DFT results

We ran DD-RSH-CAM on a Sb_{In} center in cubic indium phosphide (F-43m, cubic) and found that its zero phonon line (hole capture at charge +1) is 0.92 eV, its relaxation energy (hole capture at charge +1) is 0.31 eV, its mean phonon energy (hole capture at charge +1) is 32 meV, its lower bound on the Huang Rhys factor (hole capture at charge +1) is 9.6, its classical barrier to nonradiative capture (hole capture at charge +1) is 0.31 eV and its emission peak if radiative (hole capture at charge +1) is 0.61 eV.

When a N_{i} center in zincblende zinc selenide (F-43m, cubic) is calculated with r²SCAN with HSE06 band edges (remark: a lower state may be missing), the zero phonon line (electron capture at charge +1) is 1.72 eV, the relaxation energy (electron capture at charge +1) is 0.42 eV, the mean phonon energy (electron capture at charge +1) is 48 meV, the classical barrier to nonradiative capture (electron capture at charge +1) is 1.00 eV and the emission width at 300 K (electron capture at charge +1) is 0.39 eV.

When a B_{Al} center in alpha-aluminum fluoride is calculated with HSE06, the zero phonon line (electron capture at charge +1) is 8.77 eV, the relaxation energy (electron capture at charge +1) is 2.50 eV, the mean phonon energy (electron capture at charge +1) is 66 meV, the lower bound on the Huang Rhys factor (electron capture at charge +1) is 37.7, the classical barrier to nonradiative capture (electron capture at charge +1) is 3.93 eV and the emission peak if radiative (electron capture at charge +1) is 6.27 eV.

We ran r²SCAN with HSE06 band edges on a Nb_{Ge} center in zincblende GeSi (remark: a charge may not be stable) and found that its zero phonon line (electron capture at charge 0) is 0.71 eV.